beryllium telluride (BeTe) (F-43m) | RPBE | ΔHf: -0.36 eV/atom
Pb₂VO₈Se₂Cl (P2₁) | revPBE (remark: it relaxed far from the starting structure) | calculated min. direct gap: 1.77 eV